{"compound": "As1 Lu1 P3 Te4 Y7", "space_group": "#8", "system": "small pair separation", "method": "r2SCAN", "unit-cell parameter a [Å]": 14.30, "cell length b [Å]": 8.260, "cell parameter along the c axis [Å]": 14.86, "d_min(Lu–Lu) [Å]": 3.723}
{"compound": "Cd1 S1 Te2 Zn2", "space_group": "#156", "system": "neutral vacant Zn site (next to 4 Te), supercell of 24 atoms", "method": "r2SCAN", "computed largest energy gap near the Fermi level [eV]": 1.170, "computed highest occupied to lowest unoccupied eigenvalue gap [eV]": 0.000}
{"compound": "Pb4Cd2Se5Te", "space_group": "P-3m1", "system": "neutral Pb vacancy (site 2 of 2), 36-atom cell, from the pure elements", "method": "PET-OMat-S (machine-learned potential)", "defect formation enthalpy ΔHf [eV]": 1.52}
{"compound": "In2Se (indium(I) selenide)", "space_group": "#12", "system": "(001) slab, 12.2 Å slab", "method": "r2SCAN", "electron affinity [eV]": 3.85}
{"compound": "Sr-Mg compound SrMg4", "space_group": "#87", "system": "(100) slab, 10.8 Å slab", "method": "vdW-DF-cx", "remark": "doubtful: it includes the strain energy of another functional's geometry", "surface energy [J/m2]": 0.76}
{"compound": "Ni3Fe", "space_group": "R-3m", "system": "(11-20) surface, 4.9 Å film", "method": "r2SCAN", "mean density of states in a window of roughly ±0.2 eV centred on EF [states/eV per atom]": 0.936, "spin polarisation near the Fermi level [%]": -67.17, "largest single-site spin moment (m_max) [Bohr magnetons]": 3.249}
{"compound": "mercury zinc sulfide HgZnS2", "space_group": "#33", "system": "(010) slab, 15.9 Å slab", "method": "SevenNet-0+D3(BJ) (machine-learned potential)", "surface energy [J/m2]": 0.47}
{"compound": "Ca-Mg-Pd compound CaMg11Pd", "space_group": "#12", "system": "neutral vacant Pd site, supercell of 52 atoms", "method": "rMGGAC", "mean density of states in a window of roughly ±0.4 eV centred on EF [states/eV per atom]": 0.433}
{"compound": "Nb-Bi compound Nb3Bi", "space_group": "#223", "system": "Sn at the Bi position, 1 out of 8", "method": "PBEsol", "substitutional energy [eV]": -0.81}
{"compound": "Nb1 S3 Se1 Sn1", "space_group": "#156", "system": "Bi at the Sn position (next to 6 S), 1 out of 6", "method": "r²SCAN+D3(BJ)", "mean density of states in a window of roughly ±0.4 eV centred on EF [states/eV per atom]": 0.409}
{"compound": "Hf2RhZn", "space_group": "P4/mmm", "system": "(110) surface, 7.0 Å film", "method": "PBEsol", "workfunction [eV]": 4.20}
{"compound": "Sr-Pt-Al compound Sr2PtAl", "space_group": "#160", "system": "neutral vacant Pt site, supercell of 28 atoms", "method": "HSE06", "mean density of states in a window of roughly ±0.4 eV centred on EF [states/eV per atom]": 0.687}
{"compound": "C1 N1 Nb2", "space_group": "#156", "system": "(11-20) slab, 4.6 Å slab", "method": "PBEsol", "mean density of states in a window of roughly ±0.2 eV centred on EF [states/eV per atom]": 0.515}
{"compound": "Al2 Ga1 P1 Sb2", "space_group": "#44", "system": "(100) slab, 6.3 Å slab", "method": "HSE06", "surface energy [J/m2]": 0.67}
{"compound": "Y-Sc-Pd-Zn compound YSc2Pd4Zn", "space_group": "#166", "system": "(11-20) slab, 9.1 Å slab", "method": "r²SCAN+SOC", "mean density of states in a window of roughly ±0.2 eV centred on EF [states/eV per atom]": 0.594}
{"compound": "C1 N1 Ti2", "space_group": "#2", "system": "neutral N-on-C antisite (site 1 of 2), relative to the pure elements, supercell of 24 atoms", "method": "SevenNet-l3i5 (machine-learned potential)", "defect formation enthalpy ΔHf [eV]": -1.67}
{"compound": "tantalum tungsten silicide TaWSi", "space_group": "#46", "system": "(010) slab, 6.0 Å slab", "method": "r2SCAN", "workfunction [eV]": 4.05}
{"compound": "Rb2PoBr6", "space_group": "Fm-3m", "system": "(111) surface, 18.7 Å film", "method": "HSE06", "computed direct band gap [eV]": 3.509}
{"compound": "Co3Cu4", "space_group": "Imm2", "system": "(110) surface, 10.1 Å film", "method": "PBEsol", "workfunction [eV]": 5.03}
{"compound": "B2 C2 Ca1", "space_group": "#140", "system": "(100) slab, 5.3 Å slab", "method": "GAM", "electron affinity [eV]": 2.73}
{"compound": "yttrium nickel silicide Y2NiSi2", "space_group": "#12", "system": "(001) slab, 8.8 Å slab", "method": "r2SCAN", "average distance from each atom to its closest neighbor [Å]": 2.577, "vertical distance between the film's topmost and bottommost nuclei [Å]": 7.005, "minimum atomic pair distance r_min [Å]": 2.347}
{"compound": "Cd3 S2 Se1 Te3 Zn3", "space_group": "#8", "method": "PET-OMat-S (machine-learned potential)", "VRH shear modulus G [GPa]": 19.34, "polycrystalline Young's modulus (Hill) [GPa]": 50.84, "highest Γ-point phonon frequency of the simulation cell [1/cm]": 266.4, "alloy formation enthalpy from the Cm parent compounds Cd6S2SeTe3 and Zn6S2SeTe3 [meV per atom]": 1.661, "polycrystalline Poisson's ratio ν (Hill average)": 0.314, "polycrystalline P-wave velocity [km s⁻¹]": 3.713}
{"compound": "Au1 Ba2 I1 O2", "space_group": "#166", "system": "(11-20) slab, 6.5 Å slab", "method": "BEEF-vdW", "electron affinity [eV]": 2.44}
{"compound": "LaPd4Sn2", "space_group": "P42/mnm", "system": "(001) surface, 8.5 Å film", "method": "HSE06", "remark": "doubtful: it includes the strain energy of another functional's geometry", "surface energy [J/m2]": 1.26}
{"compound": "potassium yttrium bismuth sulfide K2YBiS4", "space_group": "#10", "system": "neutral Y-on-Bi antisite, relative to the pure elements, supercell of 32 atoms", "method": "r2SCAN", "defect formation enthalpy ΔHf [eV]": -5.05}
{"compound": "Sn2PtS5Se", "system": "sheet", "method": "PBEsol", "remark": "doubtful", "electron affinity [eV]": 4.73}
{"compound": "indium gallium nitride In3Ga2N5", "space_group": "#44", "system": "O at the N position (site 3 of 3), 1 out of 15", "method": "PBEsol", "substitutional energy [eV]": -2.13}
{"compound": "Au5Ag2", "space_group": "C2/c", "system": "(001) surface, 14.9 Å film", "method": "HISS", "mean density of states in a window of roughly ±0.2 eV centred on EF [states/eV per atom]": 0.209}
{"compound": "FeCr2Se4", "space_group": "C2/m", "system": "(010) surface, 7.2 Å film", "method": "HSE06", "largest single-site spin moment (m_max) [Bohr magnetons]": 3.536}
{"compound": "V-Mn-Al compound V4MnAl", "space_group": "#123", "method": "LDA", "mean density of states in a window of roughly ±0.4 eV centred on EF [states/eV per atom]": 1.179}
{"compound": "Zr-Pd-Ga compound Zr2PdGa", "space_group": "#123", "method": "PBEsol", "mean density of states in a window of roughly ±0.4 eV centred on EF [states/eV per atom]": 0.741, "VRH shear modulus G [GPa]": 49.93, "polycrystalline Young's modulus (Hill) [GPa]": 133.0, "C11 [GPa]": 168.4, "C12 [GPa]": 94.29, "C13 [GPa]": 118.1}
{"compound": "Ni-Au-Cu-Zn compound NiAuCu2Zn4", "space_group": "#166", "system": "neutral vacant Zn site (next to 3 Au, 4 Cu, 1 Ni and 6 Zn), supercell of 32 atoms", "method": "r2SCAN", "mean density of states in a window of roughly ±0.4 eV centred on EF [states/eV per atom]": 0.309}